Computed values

Within r2SCAN+rVV10, a bilayer of PtSSe (Se-Pt-S from the bottom) on H-MoTe2 in AbA CaB stacking (stacking sequence read from the bottom up, capital letters denote anions, lattice-matched by strain) (remark: not checked against measurements) is found to have a valence band edge E_v(K) relative to the vacuum above the top surface of -5.914 eV, a share of the VBM partial charge density in layer 1 from the bottom of 99 %, a share of the VBM partial charge density in layer 2 from the bottom of 1 %, a CBM at 0.73 of Γ→K vs. vacuum (top surface) of -4.953 eV, a CBM weight on layer 1 from the bottom of 8 % and a CBM weight on layer 2 from the bottom of 92 %.

an AbbA CbbC bilayer of GaSe-type Ga2SSe with an Se/Se interface, atomic planes S-Ga-Ga-Se-Se-Ga-Ga-S from the bottom (registry given bottom first, anions in caps) was studied in rev-vdW-DF2 with spin-orbit coupling (remark: not checked against measurements), where its VB maximum position w.r.t. the vacuum above the slab (at 0.21 of the Γ→K segment) equals -6.004 eV, its share of the VBM partial charge density in layer 1 from the bottom equals 50 %, its share of the VBM partial charge density in layer 2 from the bottom equals 50 %, its CBM at Γ vs. vacuum (top surface) equals -4.406 eV, its CBM weight on layer 1 from the bottom equals 50 % and its CBM weight on layer 2 from the bottom equals 50 %.

a H-phase MoTe2 monolayer supported on a polar α-In2Se3-like Ga2Te3 monolayer (2×2 on √3×√3 cells, rotated by 30°, the polar layer strained to fit, the polar layer's dipole towards H-MoTe2, which lies on its fourfold side) was studied in rev-vdW-DF2 with spin-orbit coupling (remark: not checked against measurements; rough, as the gap is nearly or fully closed), where its valence band maximum relative to the vacuum above, at Γ in the supercell's folded zone equals -4.361 eV, its share of the VBM partial charge density in layer 1 from the bottom equals 100 %, its share of the VBM partial charge density in layer 2 from the bottom equals 0.00 %, its conduction band minimum relative to the vacuum above (at 0.13 of the way from M to K in the supercell's folded zone) equals -4.387 eV, its CBM weight on layer 1 from the bottom equals 97 % and its CBM weight on layer 2 from the bottom equals 3 %.

a bilayer of α-In2Se3-type Ga2Te3 (fourfold side up) on α-In2Se3-type Ga2Te3 (fourfold side down) in AbBcA BcAaB stacking (registry given bottom first, anions in caps) was studied in rev-vdW-DF2 (remark: not checked against measurements; rough, as the gap is nearly or fully closed; a layer's own planes slip at some shifts, so it may keep its form only by symmetry), where its vacuum-aligned VBM (upper-side vacuum) equals -4.507 eV and its conduction band minimum relative to the top vacuum level equals -4.527 eV.

4-layer GaS with AbbA BccB CbbC BaaB stacking (registry given bottom first, anions in caps) was studied in r2SCAN+rVV10 (remark: not checked against measurements), where its VB maximum position w.r.t. the vacuum above the slab (at 0.07 of the Γ→K segment) equals -5.981 eV, its share of the VBM partial charge density in layer 1 from the bottom equals 13 %, its share of the VBM partial charge density in layer 2 from the bottom equals 36 %, its share of the VBM partial charge density in layer 3 from the bottom equals 37 %, its share of the VBM partial charge density in layer 4 from the bottom equals 14 % and its conduction band minimum at M relative to the top vacuum level equals -3.910 eV.

Within r2SCAN+rVV10, a bilayer of H-MoSeTe (Se-Mo-Te from the bottom) in AbA CbC stacking (registry given bottom first, anions in caps) (remark: not checked against measurements) is found to have a valence band edge E_v(K) relative to the vacuum above the top surface of -4.354 eV, a share of the VBM partial charge density in layer 1 from the bottom of 99 %, a share of the VBM partial charge density in layer 2 from the bottom of 1 %, a CB edge position (K point) vs. top vacuum level of -3.578 eV, a CBM weight on layer 1 from the bottom of 0.00 % and a CBM weight on layer 2 from the bottom of 100 %.

AbC AcB-stacked antiparallel bilayer MgBr2 (registry given bottom first, anions in caps) was studied in rev-vdW-DF2 (remark: not checked against measurements), where its vacuum-aligned VBM (upper-side vacuum) equals -7.488 eV and its conduction band minimum relative to the top vacuum level equals -2.945 eV.

Within optB86b-vdW, a bilayer of MoSiGeN4 (N-Si-N-Mo-N-Ge-N from the bottom) on WSi2N4 in AbBcBbA BcCaCcB stacking (stacking sequence read from the bottom up, capital letters denote anions, lattice-matched by strain) (remark: not checked against measurements) is found to have a vacuum-aligned VBM (upper-side vacuum) of -5.649 eV and a conduction band minimum relative to the top vacuum level of -4.475 eV.

Within LDA, the PtSSe-on-GaS heterobilayer in the AbbA CbA stacking, PtSSe planes S-Pt-Se bottom to top (stacking sequence read from the bottom up, capital letters denote anions, lattice-matched by strain) (remark: not checked against measurements) is found to have a vacuum-aligned VBM (upper-side vacuum) of -5.260 eV and a conduction band minimum relative to the top vacuum level of -4.300 eV.

Within optB86b-vdW, a bilayer of GaSe-type GaInS2 (S-Ga-In-S from the bottom) on GaSe in AbbA BaaB stacking (stacking sequence read from the bottom up, capital letters denote anions, lattice-matched by strain) (remark: not checked against measurements) is found to have a vacuum-aligned VBM (upper-side vacuum) of -6.189 eV and a conduction band minimum relative to the top vacuum level of -4.857 eV.

Within LDA, a bilayer of GaSe-type GaInS2 (S-In-Ga-S from the bottom) on HfSe2 in AbC BaaB stacking (stacking sequence read from the bottom up, capital letters denote anions, lattice-matched by strain) (remark: not checked against measurements) is found to have a vacuum-aligned VBM (upper-side vacuum) of -5.260 eV and a conduction band minimum relative to the top vacuum level of -5.023 eV.

Within r2SCAN, an NbOI2-type monolayer of TiOCl2 (relaxed from a polar start) (remark: not checked against measurements; another form is lower than the polar one) is found to have a vacuum-aligned VBM (upper-side vacuum) of -8.043 eV and a conduction band minimum relative to the top vacuum level of -5.622 eV.

the AbC AcB antiparallel stacking of bilayer CdI2-type PbBr2 (registry given bottom first, anions in caps) was studied in LDA (remark: not checked against measurements), where its vacuum-aligned VBM (upper-side vacuum) equals -6.967 eV and its conduction band minimum relative to the top vacuum level equals -4.508 eV.

a PtSSe/HfS2 van der Waals bilayer in AbC BcA stacking, upper PtSSe layer with Se facing HfS2, S facing vacuum and Pt in between (stacking sequence read from the bottom up, capital letters denote anions, lattice-matched by strain) was studied in optB86b-vdW (remark: not checked against measurements), where its vacuum-aligned VBM (upper-side vacuum) equals -6.511 eV and its conduction band minimum relative to the top vacuum level equals -5.974 eV.

a CuInP2S6-type monolayer of AgAlP2Se6 (relaxed from a polar start, dipole pointing up) was studied in PBEsol with spin-orbit coupling (remark: not checked against measurements; it has no polar well), where its Γ-point valence band edge referenced to the upper vacuum level equals -5.353 eV and its CBM at Γ vs. vacuum (top surface) equals -3.929 eV.

a bilayer of GaSe-type GaInS2 (S-Ga-In-S from the bottom) on PtSe2 in AbC BccB stacking (stacking sequence read from the bottom up, capital letters denote anions, lattice-matched by strain) was studied in rev-vdW-DF2 (remark: not checked against measurements), where its vacuum-aligned VBM (upper-side vacuum) equals -6.112 eV and its conduction band minimum relative to the top vacuum level equals -4.856 eV.

a bilayer of boron phosphide on MoSSe (Se-Mo-S from the bottom) in AbA Cb stacking (stacking sequence read from the bottom up, capital letters denote anions, lattice-matched by strain) was studied in r2SCAN+rVV10 (remark: not checked against measurements), where its valence band edge E_v(K) relative to the vacuum above the top surface equals -5.389 eV, its share of the VBM partial charge density in layer 1 from the bottom equals 10 %, its share of the VBM partial charge density in layer 2 from the bottom equals 90 %, its CB edge position (K point) vs. top vacuum level equals -4.270 eV, its CBM weight on layer 1 from the bottom equals 35 % and its CBM weight on layer 2 from the bottom equals 65 %.

2L WSi2N4 (parallel, AbBcBbA BcCaCcB) (biaxially strained by +2%, stacking written from the bottom layer up, anion sites capitalized) was studied in r2SCAN+rVV10 (remark: not checked against measurements), where its Γ-point valence band edge referenced to the upper vacuum level equals -4.855 eV, its share of the VBM partial charge density in layer 1 from the bottom equals 95 %, its share of the VBM partial charge density in layer 2 from the bottom equals 5 %, its CB edge position (K point) vs. top vacuum level equals -3.280 eV, its CBM weight on layer 1 from the bottom equals 0.00 % and its CBM weight on layer 2 from the bottom equals 100 %.

an α-In2Se3-type monolayer of Al2S2Se (S-Al-Se-Al-S from the bottom) (relaxed starting from the polar arrangement, bottom metal 4-fold, top metal 6-fold coordinated) was studied in r2SCAN (remark: not checked against measurements; another form is lower than the polar one), where its vacuum-aligned VBM (upper-side vacuum) equals -6.959 eV and its conduction band minimum relative to the top vacuum level equals -5.143 eV.

Within rev-vdW-DF2 with spin-orbit coupling, bilayer AlTe (GaSe type), antiparallel, AbbA CbbC (registry given bottom first, anions in caps) (remark: not checked against measurements) is found to have a VB maximum position w.r.t. the vacuum above the slab (at 0.08 of the Γ→K segment) of -5.126 eV, a share of the VBM partial charge density in layer 1 from the bottom of 50 %, a share of the VBM partial charge density in layer 2 from the bottom of 50 %, an E_CBM − E_vac(top) at 0.96 of the way from Γ to M of -3.790 eV, a CBM weight on layer 1 from the bottom of 50 % and a CBM weight on layer 2 from the bottom of 50 %.

Within r2SCAN+rVV10, a bilayer of PtSSe (S-Pt-Se from the bottom) on ZrS2 in AbC BcA stacking (sites lettered from the bottom, anions in capitals, strained to a common lattice) (remark: not checked against measurements) is found to have a VB maximum position w.r.t. the vacuum above the slab (at 0.25 of the Γ→K segment) of -5.719 eV, a share of the VBM partial charge density in layer 1 from the bottom of 18 %, a share of the VBM partial charge density in layer 2 from the bottom of 82 %, a conduction band minimum at M relative to the top vacuum level of -4.621 eV, a CBM weight on layer 1 from the bottom of 99 % and a CBM weight on layer 2 from the bottom of 1 %.

Within HSE06 on r2SCAN+rVV10 geometries, a bilayer of GaSe-type In2SSe (S-In-In-Se from the bottom) on GaSe-type In2SSe (Se-In-In-S from the bottom) in AbbA BccB stacking (sites lettered from the bottom, anions in capitals) (remark: not checked against measurements) is found to have a VB maximum position w.r.t. the vacuum above the slab (at 0.11 of the Γ→K segment) of -6.307 eV, a share of the VBM partial charge density in layer 1 from the bottom of 53 %, a share of the VBM partial charge density in layer 2 from the bottom of 47 %, a CBM at Γ vs. vacuum (top surface) of -4.215 eV, a CBM weight on layer 1 from the bottom of 45 % and a CBM weight on layer 2 from the bottom of 55 %.

Within r2SCAN+rVV10, a stack of two α-In2Se3-type In2S3 quintuple layers in the AcBbA BcCaB configuration with their tetrahedrally coordinated sides toward the van der Waals gap (biaxially strained by -4%, stacking written from the bottom layer up, anion sites capitalized) (remark: not checked against measurements; a layer's own planes slip at some shifts, so it may keep its form only by symmetry) is found to have a Γ-point valence band edge referenced to the upper vacuum level of -7.119 eV, a share of the VBM partial charge density in layer 1 from the bottom of 100 %, a share of the VBM partial charge density in layer 2 from the bottom of 0.00 %, a CBM at Γ vs. vacuum (top surface) of -5.757 eV, a CBM weight on layer 1 from the bottom of 49 % and a CBM weight on layer 2 from the bottom of 51 %.

a bilayer of H-MoSTe (S-Mo-Te from the bottom) in AbA CbC stacking (registry given bottom first, anions in caps) was studied in optB86b-vdW (remark: not checked against measurements; rough, as the gap is nearly or fully closed), where its vacuum-aligned VBM (upper-side vacuum) equals -3.530 eV and its conduction band minimum relative to the top vacuum level equals -3.480 eV.